LaNi₅Ge₂ (space group Immm), (1 1 0) surface, without spin polarization / r²SCAN / WF: 3.52 eV
Sr₃Co(CN)₃ (space group P6₃/m), temperature: 300, mass of: Sr, mass: 137.3 / Boltzmann equation in r²SCAN, with Sr's mass set to 137.3 / wave-like tunneling fraction of the lattice thermal conductivity at room temperature from the Boltzmann transport equation in r2SCAN with the mass of one element altered: 10.00 % / 4-phonon to total scattering rate ratio τ_4ph⁻¹/τ_tot⁻¹ for heat-carrying modes with one element's mass rescaled (phonon BTE, r2SCAN, 300 K): 28.0 % / κ-weighted median phonon MFP at room temperature with mass substitution on one element (Boltzmann transport, r2SCAN meta-GGA): 20.3 nm / lattice thermal conductivity along the a axis at room temperature from the Boltzmann transport equation in r2SCAN with the atomic mass of one element changed: 1.59 W/mK / b-axis lattice thermal conductivity at room temperature (BTE, r2SCAN) with the atomic mass of one element changed: 1.59 W/mK / κph ∥ c (300 K, phonon BTE, DFT-r2SCAN, modified mass for one element): 3.11 W/mK
MgZnS₂ (space group Pna2₁), temperature: 300, grain: 20 / HSE06 / c-axis κl at room temperature obtained by solving the BTE at the HSE06 level: 13.25 W/mK
Y2AgAl3 (space group R-3m), spin-orbit: if heavy / r²SCAN with the coupling to phonons / r2SCAN electronic specific heat coefficient γ, including any spin-orbit correction: 10.78 mJ/(mol K²)
Pd₈Au₂Ge (space group P4/mmm) / r²SCAN / mean atomic volume: 15.8 Å³ per atom
Tm₃Ni₂Ga₉ (space group Immm) / r²SCAN, for the best-conducting or the mean polarisation (remark: above a zero of ε1 at 1.17 eV that is too damped to count) / energy ħω_pl of the lowest plasma resonance (highest-conductivity or mean polarisation): 14.72 eV
Ti2GaC MAX phase (space group P63/mmc), temperature: 300 / Boltzmann equation in r²SCAN / r2SCAN BTE mode-averaged phonon linewidth normalized by frequency at room temperature: 1.01 % / relative coherence contribution to the lattice thermal conductivity at room temperature (BTE, r2SCAN): 0.41 %
AgAlGeO₄ (space group R3c) / r²SCAN, for one domain at 0 K / abs(d33): 5.8 pC/N
CoGa₃ (space group P4₂/mnm) / r²SCAN, for the best-conducting or the mean polarisation (remark: above a zero of ε1 at 0.30 eV that is too damped to count) / energy ħω_pl of the lowest plasma resonance (highest-conductivity or mean polarisation): 14.71 eV
Mg₃TcN₄ (space group P2/c) / r²SCAN / theoretical bandgap: 0.00 eV
Ga₂TeS₂ (space group I4₁md) / r²SCAN+rVV10 / ε(0): 8.6
BaHg₂Bi (space group Fm3̄m) / r²SCAN / current spin polarisation (positive for majority spin): 0.00 % / minimum plasma frequency over all directions: 4.68 eV / highest Drude plasma frequency along any direction: 4.68 eV / product of bulk resistivity and electron mean free path: 15.6 10⁻¹⁶ Ω m² / resistivity–mean free path product along the most favorable axis: 15.6 10⁻¹⁶ Ω m² / resistivity times electron mean free path along the axis where the product is largest: 15.6 10⁻¹⁶ Ω m²
BeAl₂SiN₄ (space group I4̄2m) / PBEsol, with HSE06's band energies / electron weighted mobility μw (mobility × DOS mass^(3/2)): 190 cm² V⁻¹ s⁻¹ / electron mobility along the c axis of a tetragonal, trigonal or hexagonal crystal: 640 cm² V⁻¹ s⁻¹
LaCu₇O₁₂ (space group Im3̄) / r²SCAN+U / incompressibility: 198 GPa
Ba2Hf7O16 (space group R-3) / r²SCAN / elastic shear modulus: 90 GPa / tensile modulus: 235 GPa
La5AgSe8 (space group I-4) / HSE06 / theoretical bandgap: 2.15 eV
BaMg5Au3 (space group Cmcm) / r²SCAN / mean atomic volume: 23.7 Å³ per atom
CdZn2O3 (space group Cc) / ensemble Monte Carlo (on r²SCAN's valleys corrected by HSE06) / peak electron drift velocity: 2.79 10⁷ cm/s / field required for 90% of maximum electron velocity: 120 kV/cm / Monte Carlo electron mobility along the field: 840 cm² V⁻¹ s⁻¹ / transient electron drift velocity averaged over the initial 50 nm at 300 kV/cm: 3.65 10⁷ cm/s
BaCu₂Al₃ (space group Cmcm) / r²SCAN / incompressibility: 75 GPa
CoAs₂O₆ (space group P3̄1m) / Boltzmann equation in the hybrid HSE06 (remark: without scattering by spins) / max/min LTC anisotropy at room temperature (DFT-HSE06 + BTE): 2.18 / lattice contribution to the thermal conductivity at room temperature, minimized over direction (Boltzmann equation, HSE06 hybrid functional): 10.70 W/mK / directionally averaged HSE06 κL at room temperature: 19.11 W/mK
Pt₂InGa (space group Pmmn), wavelength: 920, thickness: 10 / r²SCAN / minimum plasma frequency over polarization directions: 4.83 eV / median-to-maximum ratio of the plasma frequencies along the three principal axes: 0.89 / power reflection coefficient at 920 nm: 60 % / negative of the ratio of the real to the imaginary part of the permittivity at 920 nm: 0.56 / L* colour parameter: 77 / redness (a*): 0.00
Ti4Zn2O (space group C2/m) / r²SCAN, for the best-conducting or the mean polarisation (remark: above a zero of ε1 at 2.60 eV that is too damped to count) / energy ħω_pl of the lowest plasma resonance (highest-conductivity or mean polarisation): 15.47 eV
wurtzite beryllium telluride / G₀W₀@r²SCAN (with r²SCAN's spin-orbit coupling added) / theoretical Eg^dir (G0W0+SOC): 3.86 eV / smallest vertical gap minus band gap by single-shot GW including spin-orbit effects: 0.92 eV
LaCO (space group C2/m) / r²SCAN+rVV10 / incompressibility: 97 GPa